Relaxed structures from a DFT study of these cases:
- interstitial C in Ti2AlN (P63/mmc); C takes a site of N and pushes that atom out
- a neutral Al vacancy in Ti2AlN (P63/mmc)
- C trapped at a vacancy of Al in Ti2AlN (P63/mmc); C next to 3 Ti and 2 Al
- a neutral N vacancy in Ti2AlN (P63/mmc)
- C trapped at a vacancy of N in Ti2AlN (P63/mmc)
- a neutral Ti vacancy in Ti2AlN (P63/mmc)
- C trapped at a vacancy of Ti in Ti2AlN (P63/mmc); C next to 3 Al and 3 Ti
- C migration by the interstitial mechanism in Ti2AlN (P63/mmc); at rest C takes a site of N and pushes that atom out

They can include metastable forms, forms that only their symmetry keeps from distorting, and reference structures, such as a clean host or a free molecule. Many lattices were held, and may come from another functional. Learned potentials proposed many of the starting structures, and made any amorphous part.

A supercell (32 Al, 1 C, 32 N and 64 Ti atoms), relaxed in r2SCAN:
129
Lattice="-5.9597 -10.3225 0 -11.9194 0 0 0 0 -13.6221" pbc="T T T"
N -16.386 -7.741 -13.587
N -7.453 -7.741 -13.588
N -11.919 -0.004 -13.588
Ti -14.877 -8.604 -12.47
Ti -11.923 -8.601 -12.454
Ti -8.969 -8.604 -12.47
Ti -13.405 -6.02 -12.454
Ti -10.439 -6.02 -12.454
Ti -7.465 -6.001 -12.468
Ti -4.46 -6.002 -12.47
Ti -11.923 -3.451 -12.454
Ti -8.946 -3.445 -12.455
Ti -2.98 -3.445 -12.454
Ti -10.419 -0.884 -12.468
Ti -1.506 -0.885 -12.47
Ti -5.963 -3.441 -12.447
Ti -7.451 -0.864 -12.447
Ti -4.476 -0.864 -12.449
Ti -5.963 -8.604 -12.259
Al -16.166 -9.587 -10.216
Al -7.676 -9.593 -10.216
Al -13.362 -9.454 -10.216
Al -10.477 -9.455 -10.216
C -5.964 -8.605 -10.216
Al -14.881 -6.871 -10.216
Al -11.919 -6.877 -10.216
Al -8.963 -6.876 -10.216
Al -5.956 -6.626 -10.216
Al -13.405 -4.304 -10.216
Al -10.436 -4.305 -10.216
Al -7.48 -4.267 -10.216
Al -4.439 -4.265 -10.216
Al -8.925 -1.764 -10.216
Al -2.997 -1.766 -10.216
Al -11.925 -1.744 -10.216
Al -5.959 -1.72 -10.216
Ti -5.963 -8.604 -8.172
Ti -14.877 -8.604 -7.962
Ti -11.923 -8.601 -7.977
Ti -8.969 -8.604 -7.962
Ti -13.405 -6.02 -7.977
Ti -10.439 -6.02 -7.978
Ti -7.465 -6.001 -7.964
Ti -4.46 -6.002 -7.962
Ti -11.923 -3.451 -7.978
Ti -8.946 -3.445 -7.976
Ti -5.963 -3.441 -7.985
Ti -2.98 -3.445 -7.977
Ti -10.419 -0.884 -7.964
Ti -7.451 -0.864 -7.985
Ti -4.476 -0.864 -7.983
Ti -1.506 -0.885 -7.962
N -16.386 -7.741 -6.845
N -13.407 -7.739 -6.797
N -10.433 -7.739 -6.797
N -7.452 -7.741 -6.844
N -14.895 -5.161 -6.797
N -11.92 -5.162 -6.801
N -8.944 -5.161 -6.797
N -5.96 -5.159 -6.805
N -13.409 -2.586 -6.797
N -10.432 -2.585 -6.797
N -7.45 -2.581 -6.804
N -4.47 -2.581 -6.804
N -11.919 -0.004 -6.844
N -8.937 -0.002 -6.805
N -5.96 -0.001 -6.804
N -2.983 -0.002 -6.804
Ti -16.401 -9.452 -5.674
Ti -7.432 -9.453 -5.675
Ti -5.957 -6.898 -5.674
Ti -13.407 -9.464 -5.632
Ti -10.427 -9.464 -5.631
Ti -14.894 -6.879 -5.631
Ti -11.917 -6.879 -5.631
Ti -8.94 -6.879 -5.633
Ti -13.405 -4.301 -5.631
Ti -10.43 -4.302 -5.631
Ti -7.444 -4.299 -5.632
Ti -4.47 -4.298 -5.632
Ti -11.917 -1.723 -5.633
Ti -8.935 -1.717 -5.632
Ti -5.958 -1.72 -5.638
Ti -2.98 -1.718 -5.631
Al -14.921 -8.607 -3.405
Al -11.92 -8.601 -3.405
Al -8.922 -8.606 -3.405
Al -5.957 -8.601 -3.405
Al -13.409 -6.022 -3.405
Al -10.429 -6.023 -3.405
Al -7.436 -6.039 -3.405
Al -4.484 -6.038 -3.405
Al -11.92 -3.44 -3.405
Al -8.942 -3.443 -3.405
Al -5.96 -3.435 -3.405
Al -2.979 -3.443 -3.405
Al -7.444 -0.864 -3.405
Al -4.476 -0.864 -3.405
Al -10.437 -0.84 -3.405
Al -1.484 -0.843 -3.405
Ti -13.407 -9.464 -1.178
Ti -10.427 -9.464 -1.179
Ti -14.894 -6.879 -1.179
Ti -11.917 -6.879 -1.179
Ti -8.94 -6.879 -1.177
Ti -13.405 -4.301 -1.179
Ti -10.43 -4.302 -1.179
Ti -7.444 -4.299 -1.178
Ti -4.47 -4.298 -1.178
Ti -11.917 -1.723 -1.177
Ti -8.935 -1.717 -1.178
Ti -5.958 -1.72 -1.171
Ti -2.98 -1.718 -1.179
Ti -16.401 -9.452 -1.135
Ti -7.432 -9.453 -1.134
Ti -5.957 -6.898 -1.135
N -13.407 -7.739 -0.012
N -10.433 -7.739 -0.012
N -14.895 -5.161 -0.012
N -11.92 -5.162 -0.008
N -8.944 -5.161 -0.013
N -5.96 -5.159 -0.005
N -13.409 -2.586 -0.012
N -10.432 -2.585 -0.013
N -7.45 -2.581 -0.005
N -4.47 -2.581 -0.006
N -8.937 -0.002 -0.005
N -5.96 -0.001 -0.006
N -2.983 -0.002 -0.005

A supercell (32 Al, 1 C, 32 N and 64 Ti atoms), relaxed in r2SCAN:
129
Lattice="-5.9597 -10.3225 0 -11.9194 0 0 0 0 -13.6221" pbc="T T T"
N -5.96 -10.319 -13.59
N -7.447 -7.742 -13.59
N -4.472 -7.742 -13.589
Ti -14.883 -8.605 -12.463
Ti -11.923 -8.599 -12.455
Ti -8.962 -8.604 -12.465
Ti -13.407 -6.019 -12.456
Ti -10.438 -6.019 -12.453
Ti -7.461 -6.004 -12.464
Ti -4.465 -6.005 -12.463
Ti -11.923 -3.448 -12.453
Ti -8.947 -3.444 -12.454
Ti -2.98 -3.444 -12.455
Ti -10.421 -0.877 -12.464
Ti -4.475 -0.862 -12.45
Ti -1.503 -0.877 -12.465
Ti -5.964 -3.44 -12.449
Ti -7.452 -0.863 -12.449
Ti -5.962 -8.603 -12.264
Al -16.223 -9.562 -10.216
Al -7.618 -9.558 -10.215
Al -13.361 -9.465 -10.219
Al -10.475 -9.462 -10.218
N -5.958 -8.6 -10.215
Al -14.883 -6.871 -10.218
Al -11.922 -6.878 -10.216
Al -8.955 -6.876 -10.215
Al -5.963 -6.687 -10.216
Al -13.408 -4.304 -10.216
Al -10.434 -4.303 -10.217
Al -7.474 -4.261 -10.216
Al -4.449 -4.256 -10.219
Al -8.918 -1.76 -10.216
Al -3.003 -1.759 -10.218
Al -11.923 -1.735 -10.216
Al -5.96 -1.719 -10.218
Ti -5.973 -8.609 -8.156
Ti -14.867 -8.613 -7.97
Ti -11.919 -8.601 -7.978
Ti -8.967 -8.605 -7.966
Ti -13.406 -6.019 -7.976
Ti -10.439 -6.018 -7.979
Ti -7.463 -6.003 -7.967
Ti -4.464 -5.987 -7.97
Ti -11.922 -3.45 -7.979
Ti -8.948 -3.445 -7.979
Ti -5.965 -3.435 -7.984
Ti -2.979 -3.439 -7.978
Ti -10.421 -0.879 -7.967
Ti -7.448 -0.866 -7.984
Ti -4.476 -0.863 -7.983
Ti -1.507 -0.881 -7.966
N -13.4 -7.739 -6.8
N -10.433 -7.739 -6.801
N -7.458 -7.742 -6.84
C -4.473 -7.743 -6.848
N -14.893 -5.154 -6.8
N -11.92 -5.161 -6.804
N -8.946 -5.16 -6.8
N -5.966 -5.152 -6.807
N -13.409 -2.584 -6.801
N -10.432 -2.585 -6.801
N -7.451 -2.58 -6.805
N -4.47 -2.579 -6.804
N -8.935 -0.008 -6.807
N -5.959 0 -6.804
N -2.984 -0.001 -6.805
N -0.005 -0.006 -6.84
Ti -16.403 -9.468 -5.673
Ti -7.436 -9.454 -5.675
Ti -5.973 -6.889 -5.674
Ti -13.407 -9.464 -5.636
Ti -10.428 -9.464 -5.631
Ti -14.89 -6.875 -5.641
Ti -11.914 -6.877 -5.632
Ti -8.944 -6.878 -5.636
Ti -13.403 -4.297 -5.632
Ti -10.431 -4.301 -5.631
Ti -7.45 -4.295 -5.633
Ti -4.471 -4.296 -5.636
Ti -11.919 -1.725 -5.637
Ti -8.935 -1.722 -5.633
Ti -5.957 -1.718 -5.636
Ti -2.981 -1.717 -5.631
Al -14.918 -8.606 -3.403
Al -11.921 -8.599 -3.404
Al -8.922 -8.604 -3.404
Al -5.959 -8.601 -3.403
Al -13.408 -6.019 -3.402
Al -10.429 -6.021 -3.402
Al -7.442 -6.033 -3.401
Al -4.484 -6.035 -3.403
Al -11.92 -3.438 -3.402
Al -8.942 -3.441 -3.403
Al -5.961 -3.435 -3.405
Al -2.979 -3.443 -3.404
Al -7.446 -0.863 -3.404
Al -4.476 -0.863 -3.403
Al -10.437 -0.847 -3.401
Al -1.483 -0.842 -3.404
Ti -13.407 -9.463 -1.176
Ti -10.427 -9.462 -1.177
Ti -14.896 -6.879 -1.175
Ti -11.917 -6.878 -1.176
Ti -8.939 -6.879 -1.171
Ti -13.406 -4.3 -1.176
Ti -10.43 -4.301 -1.176
Ti -7.445 -4.297 -1.175
Ti -4.47 -4.297 -1.176
Ti -11.918 -1.72 -1.171
Ti -8.935 -1.717 -1.175
Ti -5.958 -1.718 -1.172
Ti -2.979 -1.717 -1.177
Ti -16.4 -9.452 -1.137
Ti -7.434 -9.452 -1.134
Ti -5.957 -6.895 -1.137
N -13.408 -7.738 -0.009
N -10.432 -7.739 -0.008
N -14.896 -5.161 -0.009
N -11.92 -5.161 -0.005
N -8.944 -5.16 -0.009
N -5.96 -5.159 -0.003
N -13.409 -2.583 -0.008
N -10.432 -2.583 -0.009
N -7.451 -2.58 -0.004
N -4.47 -2.58 -0.005
N -8.939 0 -0.003
N -5.96 0.001 -0.005
N -2.982 -0.001 -0.003

A supercell (31 Al, 1 C, 32 N and 64 Ti atoms), relaxed in r2SCAN:
128
Lattice="-5.9597 -10.3225 0 -11.9194 0 0 0 0 -13.6221" pbc="T T T"
N -13.41 -7.743 -13.618
N -10.43 -7.738 -13.62
N -4.47 -7.738 -13.619
N -11.921 -5.16 -13.617
N -2.979 -5.16 -13.618
Ti -8.944 -8.603 -12.453
Ti -5.962 -8.602 -12.451
Ti -10.432 -6.019 -12.453
Ti -7.453 -6.02 -12.452
Ti -4.475 -6.018 -12.452
Ti -11.925 -3.432 -12.462
Ti -8.949 -3.44 -12.457
Ti -5.957 -3.441 -12.457
Ti -2.981 -3.432 -12.462
Ti -10.44 -0.86 -12.464
Ti -7.454 -0.86 -12.45
Ti -4.468 -0.86 -12.465
Ti -1.494 -0.861 -12.466
Ti -14.905 -8.605 -12.449
Ti -11.922 -8.604 -12.449
Ti -13.413 -6.024 -12.445
Al -16.394 -9.467 -10.213
Al -13.41 -9.459 -10.216
Al -10.426 -9.469 -10.213
Al -7.45 -9.464 -10.213
Al -14.904 -6.885 -10.216
Al -11.916 -6.886 -10.216
Al -8.939 -6.885 -10.216
Al -5.961 -6.885 -10.217
Al -13.411 -4.294 -10.219
Al -10.432 -4.302 -10.22
Al -7.448 -4.311 -10.222
Al -4.471 -4.301 -10.22
Al -11.926 -1.719 -10.215
Al -8.948 -1.72 -10.214
Al -5.951 -1.718 -10.214
Al -2.976 -1.719 -10.215
Ti -14.905 -8.609 -7.982
Ti -11.921 -8.61 -7.981
Ti -8.941 -8.611 -7.972
Ti -5.965 -8.61 -7.973
Ti -13.413 -6.025 -7.985
Ti -10.429 -6.028 -7.984
Ti -7.45 -6.036 -7.982
Ti -4.476 -6.028 -7.984
Ti -8.941 -3.452 -7.983
Ti -5.964 -3.452 -7.983
Ti -11.918 -3.448 -7.985
Ti -2.989 -3.446 -7.986
Ti -10.445 -0.868 -7.958
Ti -7.453 -0.864 -7.983
Ti -4.462 -0.867 -7.959
Ti -1.495 -0.859 -7.964
N -13.41 -2.586 -6.862
N -7.45 -7.757 -6.793
N -16.389 -7.745 -6.809
N -13.41 -7.743 -6.814
N -10.431 -7.745 -6.808
N -14.896 -5.162 -6.814
N -11.922 -5.162 -6.815
N -8.941 -5.165 -6.809
N -5.959 -5.165 -6.808
N -10.428 -2.59 -6.812
N -7.45 -2.585 -6.816
N -4.472 -2.589 -6.811
N -11.926 -0.014 -6.775
N -8.943 -0.005 -6.807
N -5.958 -0.006 -6.807
N -2.973 -0.014 -6.772
Ti -16.386 -9.463 -5.635
Ti -13.407 -9.464 -5.641
Ti -10.428 -9.463 -5.635
Ti -7.447 -9.454 -5.619
Ti -14.893 -6.877 -5.645
Ti -11.921 -6.876 -5.645
Ti -8.94 -6.88 -5.639
Ti -5.953 -6.88 -5.638
Ti -13.408 -4.275 -5.626
Ti -10.431 -4.299 -5.641
Ti -7.448 -4.302 -5.639
Ti -4.462 -4.297 -5.642
Ti -11.955 -1.758 -5.571
Ti -2.94 -1.759 -5.57
Ti -8.937 -1.726 -5.641
Ti -5.958 -1.726 -5.641
C -1.486 -2.124 -4.075
Al -14.887 -8.581 -3.406
Al -11.935 -8.579 -3.407
Al -8.925 -8.616 -3.396
Al -5.973 -8.613 -3.397
Al -13.411 -6.021 -3.405
Al -10.421 -6.045 -3.409
Al -7.45 -6.018 -3.404
Al -4.477 -6.045 -3.408
Al -11.917 -3.477 -3.405
Al -2.98 -3.473 -3.407
Al -8.938 -3.442 -3.411
Al -5.963 -3.445 -3.411
Al -7.451 -0.867 -3.408
Al -10.322 -0.79 -3.405
Al -4.582 -0.794 -3.404
Ti -16.387 -9.455 -1.175
Ti -13.406 -9.461 -1.174
Ti -10.428 -9.455 -1.175
Ti -7.447 -9.444 -1.162
Ti -14.895 -6.879 -1.167
Ti -11.919 -6.879 -1.168
Ti -8.942 -6.867 -1.166
Ti -5.952 -6.867 -1.166
Ti -13.406 -4.318 -1.163
Ti -10.44 -4.292 -1.186
Ti -7.447 -4.292 -1.174
Ti -4.454 -4.291 -1.186
Ti -11.94 -1.708 -1.212
Ti -8.934 -1.715 -1.174
Ti -5.961 -1.714 -1.174
Ti -2.953 -1.707 -1.212
N -14.901 -10.321 0
N -11.919 -10.321 0
N -8.938 -10.321 -0.012
N -5.962 -10.321 -0.011
N -7.45 -7.746 -0.01
N -8.943 -5.154 -0.003
N -5.957 -5.153 -0.005
N -10.45 -2.565 -0.024
N -7.45 -2.577 0.001
N -4.45 -2.565 -0.025
N -1.491 -2.58 -0.019

A supercell (31 Al, 1 C, 32 N and 64 Ti atoms), relaxed in r2SCAN:
128
Lattice="-5.9597 -10.3225 0 -11.9194 0 0 0 0 -13.6221" pbc="T T T"
N -13.41 -7.743 -13.614
N -10.428 -7.74 -13.613
N -11.916 -5.162 -13.613
N -8.935 -5.16 -13.613
Ti -8.936 -8.614 -12.462
Ti -5.971 -8.617 -12.468
Ti -7.453 -6.031 -12.452
Ti -11.927 -3.433 -12.461
Ti -8.949 -3.44 -12.451
Ti -5.962 -3.443 -12.453
Ti -2.977 -3.428 -12.481
Ti -10.448 -0.864 -12.468
Ti -4.456 -0.865 -12.481
Ti -1.504 -0.869 -12.502
Ti -14.908 -8.608 -12.449
Ti -11.922 -8.607 -12.445
Ti -13.414 -6.023 -12.445
Ti -10.431 -6.023 -12.445
Ti -4.472 -6.025 -12.45
Ti -7.453 -0.862 -12.45
Al -16.402 -9.47 -10.216
Al -13.414 -9.464 -10.216
Al -10.416 -9.477 -10.216
Al -7.453 -9.485 -10.216
Al -14.902 -6.887 -10.216
Al -11.918 -6.882 -10.216
Al -8.937 -6.9 -10.216
Al -5.959 -6.898 -10.216
Al -13.415 -4.283 -10.216
Al -10.443 -4.291 -10.216
Al -7.457 -4.306 -10.216
Al -4.457 -4.289 -10.216
Al -11.94 -1.714 -10.216
Al -8.952 -1.713 -10.216
Al -5.942 -1.716 -10.216
Al -2.971 -1.716 -10.216
Ti -14.908 -8.608 -7.983
Ti -11.922 -8.607 -7.986
Ti -8.936 -8.614 -7.97
Ti -5.971 -8.617 -7.964
Ti -13.414 -6.023 -7.986
Ti -10.431 -6.023 -7.987
Ti -7.453 -6.031 -7.98
Ti -4.472 -6.025 -7.982
Ti -11.927 -3.433 -7.97
Ti -8.949 -3.44 -7.98
Ti -5.962 -3.443 -7.978
Ti -2.977 -3.428 -7.95
Ti -10.448 -0.863 -7.964
Ti -7.453 -0.862 -7.982
Ti -4.456 -0.866 -7.95
Ti -1.504 -0.869 -7.929
N -7.451 -7.76 -6.787
N -13.41 -7.743 -6.818
N -10.428 -7.74 -6.819
N -4.473 -7.745 -6.81
N -14.899 -5.163 -6.811
N -11.916 -5.162 -6.819
N -8.935 -5.16 -6.818
N -5.958 -5.16 -6.81
N -10.445 -2.575 -6.788
N -7.447 -2.581 -6.81
N -4.469 -2.581 -6.794
N -1.494 -2.578 -6.751
N -8.944 -0.003 -6.81
N -5.96 0 -6.811
N -2.979 -0.006 -6.751
N -0.008 -0.005 -6.769
Ti -16.386 -9.461 -5.628
Ti -13.409 -9.459 -5.643
Ti -7.453 -9.458 -5.582
Ti -10.447 -9.443 -5.642
Ti -14.896 -6.884 -5.643
Ti -11.915 -6.88 -5.639
Ti -8.942 -6.871 -5.643
Ti -5.955 -6.879 -5.641
Ti -13.4 -4.327 -5.642
Ti -10.421 -4.31 -5.643
Ti -7.444 -4.299 -5.64
Ti -4.459 -4.297 -5.637
Ti -11.916 -1.726 -5.582
Ti -8.934 -1.72 -5.641
Ti -5.95 -1.714 -5.637
Ti -2.967 -1.714 -5.484
Al -14.896 -8.601 -3.405
Al -11.938 -8.596 -3.405
Al -5.947 -8.584 -3.405
Al -8.959 -8.521 -3.405
Al -13.412 -6.042 -3.405
Al -10.427 -6.021 -3.405
Al -7.448 -6.009 -3.405
Al -4.478 -6.041 -3.405
Al -11.858 -3.499 -3.405
Al -2.933 -3.515 -3.405
Al -8.928 -3.447 -3.405
Al -5.931 -3.425 -3.405
C -2.464 -1.424 -3.405
Al -10.406 -0.86 -3.405
Al -7.47 -0.859 -3.405
Al -4.51 -0.784 -3.405
Ti -2.967 -1.714 -1.326
Ti -16.386 -9.461 -1.181
Ti -13.409 -9.459 -1.167
Ti -7.453 -9.458 -1.227
Ti -10.447 -9.443 -1.168
Ti -14.896 -6.884 -1.167
Ti -11.915 -6.88 -1.171
Ti -8.942 -6.871 -1.167
Ti -5.955 -6.879 -1.169
Ti -13.4 -4.327 -1.168
Ti -10.421 -4.31 -1.167
Ti -7.444 -4.299 -1.169
Ti -4.459 -4.297 -1.173
Ti -11.916 -1.726 -1.227
Ti -8.934 -1.72 -1.169
Ti -5.95 -1.714 -1.173
N -1.494 -2.578 -0.059
N -2.979 -0.006 -0.059
N -7.451 -7.76 -0.022
N -4.473 -7.745 0
N -14.899 -5.163 0.001
N -5.958 -5.16 0.001
N -10.445 -2.575 -0.022
N -7.447 -2.581 0.001
N -4.469 -2.581 -0.016
N -8.944 -0.003 0
N -5.96 0 0.001
N -0.008 -0.005 -0.04

A supercell (32 Al, 1 C, 31 N and 64 Ti atoms), relaxed in r2SCAN:
128
Lattice="-5.9597 -10.3225 0 -11.9194 0 0 0 0 -13.6221" pbc="T T T"
Ti -14.9 -8.603 -12.453
Ti -8.943 -8.602 -12.453
Ti -5.961 -8.588 -12.453
Ti -7.453 -6.017 -12.451
Ti -4.471 -6.018 -12.451
Ti -11.922 -3.444 -12.453
Ti -8.938 -3.446 -12.451
Ti -2.986 -3.446 -12.451
Ti -10.418 -0.869 -12.453
Ti -7.447 -0.863 -12.451
Ti -4.478 -0.863 -12.452
Ti -1.505 -0.869 -12.454
Ti -11.922 -8.602 -12.45
Ti -13.411 -6.024 -12.45
Ti -10.433 -6.024 -12.45
Ti -5.963 -3.443 -12.45
Al -16.388 -9.462 -10.216
Al -13.411 -9.463 -10.217
Al -10.428 -9.463 -10.217
Al -7.45 -9.461 -10.216
Al -14.901 -6.883 -10.217
Al -11.919 -6.881 -10.216
Al -8.938 -6.882 -10.217
Al -5.96 -6.876 -10.214
Al -13.409 -4.3 -10.217
Al -10.429 -4.299 -10.217
Al -7.45 -4.301 -10.215
Al -4.47 -4.301 -10.215
Al -11.919 -1.722 -10.216
Al -8.935 -1.723 -10.214
Al -5.96 -1.721 -10.215
Al -2.984 -1.723 -10.214
Ti -14.902 -8.604 -7.982
Ti -11.922 -8.604 -7.983
Ti -8.942 -8.604 -7.982
Ti -5.962 -8.604 -7.984
Ti -13.412 -6.023 -7.983
Ti -10.432 -6.023 -7.983
Ti -7.452 -6.023 -7.982
Ti -4.473 -6.023 -7.981
Ti -11.922 -3.442 -7.982
Ti -8.942 -3.442 -7.982
Ti -5.963 -3.442 -7.981
Ti -2.983 -3.443 -7.982
Ti -10.432 -0.862 -7.984
Ti -7.452 -0.862 -7.981
Ti -4.473 -0.862 -7.981
Ti -1.493 -0.862 -7.984
N -13.409 -7.742 -6.812
N -10.429 -7.742 -6.812
N -7.449 -7.742 -6.812
N -4.47 -7.742 -6.811
N -11.919 -5.161 -6.812
N -8.939 -5.161 -6.811
N -5.959 -5.161 -6.811
N -2.979 -5.161 -6.811
N -10.429 -2.58 -6.811
N -7.449 -2.581 -6.811
N -4.47 -2.581 -6.811
N -1.489 -2.58 -6.811
N -8.94 0 -6.811
N -5.959 0 -6.811
N -2.979 0 -6.812
N 0 0 -6.811
Ti -16.386 -9.46 -5.639
Ti -13.406 -9.46 -5.641
Ti -10.426 -9.46 -5.641
Ti -7.446 -9.46 -5.639
Ti -14.896 -6.88 -5.641
Ti -11.916 -6.88 -5.641
Ti -8.936 -6.88 -5.641
Ti -5.956 -6.88 -5.641
Ti -13.406 -4.299 -5.641
Ti -10.426 -4.299 -5.641
Ti -7.446 -4.299 -5.64
Ti -4.466 -4.299 -5.64
Ti -11.916 -1.718 -5.639
Ti -8.936 -1.718 -5.641
Ti -5.956 -1.718 -5.64
Ti -2.976 -1.718 -5.641
Al -14.894 -8.599 -3.409
Al -11.918 -8.601 -3.408
Al -8.943 -8.599 -3.409
Al -5.959 -8.6 -3.407
Al -13.408 -6.021 -3.408
Al -10.428 -6.021 -3.408
Al -7.449 -6.023 -3.406
Al -4.469 -6.022 -3.406
Al -11.918 -3.446 -3.409
Al -8.94 -3.44 -3.406
Al -5.959 -3.441 -3.407
Al -2.977 -3.439 -3.406
Al -10.428 -0.861 -3.407
Al -7.45 -0.859 -3.406
Al -4.467 -0.859 -3.406
Al -1.49 -0.86 -3.407
Ti -16.373 -9.453 -1.17
Ti -13.401 -9.459 -1.171
Ti -10.431 -9.459 -1.172
Ti -7.46 -9.453 -1.17
Ti -14.892 -6.876 -1.171
Ti -11.916 -6.88 -1.173
Ti -8.94 -6.876 -1.172
Ti -5.957 -6.878 -1.169
Ti -13.407 -4.304 -1.172
Ti -10.425 -4.304 -1.172
Ti -7.445 -4.299 -1.173
Ti -4.468 -4.298 -1.173
Ti -11.917 -1.734 -1.17
Ti -8.935 -1.72 -1.169
Ti -5.956 -1.72 -1.173
Ti -2.978 -1.719 -1.17
N -13.407 -7.741 0.001
N -10.431 -7.741 0.001
N -7.453 -7.734 0
N -4.465 -7.734 0
N -11.919 -5.163 0.001
N -8.939 -5.161 0
N -5.959 -5.159 -0.001
N -2.979 -5.161 0
N -10.425 -2.588 0
N -7.448 -2.581 -0.001
N -4.471 -2.581 -0.001
N -1.494 -2.588 0
N -8.931 0 0
N -5.959 0 0
N -2.988 0 0
C 0.001 0.001 0

A supercell (32 Al, 1 C, 32 N and 63 Ti atoms), relaxed in r2SCAN:
128
Lattice="-5.9597 -10.3225 0 -11.9194 0 0 0 0 -13.6221" pbc="T T T"
N -8.945 -10.264 -13.588
N -13.411 -7.743 -13.615
N -10.43 -7.74 -13.62
N -7.453 -7.745 -13.619
N -4.474 -7.747 -13.614
N -11.918 -5.162 -13.62
N -5.963 -5.166 -13.613
N -2.98 -5.152 -13.619
N -13.362 -2.613 -13.588
N -10.434 -2.581 -13.619
N -7.456 -2.581 -13.613
N -4.517 -2.608 -13.597
N -8.946 -0.001 -13.614
N -5.952 -0.004 -13.619
Ti -11.921 -8.609 -12.451
Ti -5.971 -8.612 -12.451
Ti -13.416 -6.018 -12.45
Ti -2.985 -3.399 -12.504
Ti -10.444 -0.864 -12.451
Ti -4.436 -0.885 -12.504
Ti -1.534 -0.885 -12.508
Ti -14.905 -8.605 -12.449
Ti -8.941 -8.565 -12.427
Ti -10.428 -6.02 -12.447
Ti -7.454 -6.02 -12.449
Ti -4.472 -6.023 -12.444
Ti -11.888 -3.46 -12.427
Ti -5.996 -3.461 -12.419
Ti -8.941 -3.445 -12.448
Ti -7.453 -0.86 -12.444
Al -16.387 -9.461 -10.214
Al -13.416 -9.46 -10.213
Al -10.43 -9.458 -10.23
Al -7.451 -9.473 -10.224
Al -14.901 -6.888 -10.213
Al -11.915 -6.878 -10.222
Al -8.942 -6.863 -10.211
Al -5.965 -6.883 -10.215
Al -13.406 -4.303 -10.23
Al -10.415 -4.312 -10.211
Al -7.474 -4.315 -10.21
Al -4.464 -4.298 -10.226
Al -11.93 -1.715 -10.224
Al -8.944 -1.724 -10.215
Al -5.955 -1.716 -10.226
Al -2.979 -1.72 -10.233
Ti -14.903 -8.604 -7.979
Ti -11.922 -8.599 -7.992
Ti -8.941 -8.596 -7.997
Ti -5.962 -8.604 -7.985
Ti -13.408 -6.024 -7.992
Ti -10.428 -6.02 -7.988
Ti -7.457 -6.025 -7.983
Ti -4.47 -6.02 -7.974
Ti -2.968 -3.451 -7.998
Ti -11.915 -3.445 -7.997
Ti -8.947 -3.445 -7.983
Ti -5.976 -3.45 -8.003
Ti -10.433 -0.86 -7.985
Ti -7.449 -0.861 -7.974
Ti -1.494 -0.862 -7.973
Ti -4.473 -0.844 -7.998
N -4.468 -2.58 -6.941
N -11.917 -10.319 -6.819
N -8.942 -10.317 -6.825
N -13.411 -7.742 -6.811
N -10.429 -7.74 -6.819
N -7.449 -7.742 -6.815
N -4.469 -7.739 -6.807
N -14.895 -5.16 -6.819
N -11.918 -5.161 -6.819
N -8.939 -5.16 -6.81
N -5.962 -5.159 -6.821
N -13.406 -2.585 -6.825
N -10.429 -2.579 -6.815
N -7.449 -2.583 -6.821
N -8.937 0 -6.807
N -0.002 -0.001 -6.812
Ti -10.425 -9.442 -5.66
Ti -13.391 -4.307 -5.66
Ti -7.453 -4.303 -5.651
Ti -16.391 -9.463 -5.634
Ti -13.397 -9.465 -5.635
Ti -7.453 -9.461 -5.644
Ti -14.895 -6.869 -5.635
Ti -11.918 -6.88 -5.65
Ti -8.937 -6.884 -5.637
Ti -5.957 -6.877 -5.647
Ti -10.431 -4.296 -5.637
Ti -4.467 -4.249 -5.628
Ti -11.92 -1.723 -5.644
Ti -8.934 -1.72 -5.647
Ti -5.914 -1.743 -5.628
Ti -3.011 -1.738 -5.625
C -4.414 -2.548 -4.27
Al -14.902 -8.603 -3.4
Al -11.924 -8.574 -3.41
Al -8.941 -8.606 -3.399
Al -5.967 -8.588 -3.405
Al -4.479 -6.079 -3.394
Al -13.388 -6.038 -3.41
Al -10.428 -6.02 -3.407
Al -7.462 -6.031 -3.41
Al -6.012 -3.471 -3.385
Al -2.889 -3.512 -3.365
Al -11.923 -3.439 -3.399
Al -8.954 -3.446 -3.41
Al -10.421 -0.873 -3.405
Al -7.505 -0.839 -3.394
Al -1.393 -0.804 -3.401
Al -4.487 -0.746 -3.365
Ti -16.394 -9.464 -1.167
Ti -13.413 -9.46 -1.161
Ti -14.899 -6.886 -1.161
Ti -11.919 -6.881 -1.167
Ti -8.937 -6.876 -1.168
Ti -5.963 -6.885 -1.166
Ti -10.424 -4.301 -1.168
Ti -7.442 -4.296 -1.175
Ti -8.945 -1.721 -1.166
Ti -10.405 -9.478 -1.133
Ti -7.486 -9.483 -1.143
Ti -13.411 -4.271 -1.133
Ti -4.473 -4.282 -1.107
Ti -11.956 -1.741 -1.143
Ti -5.945 -1.732 -1.107
N -8.942 -5.162 -0.002
N -0.02 -0.011 -0.006
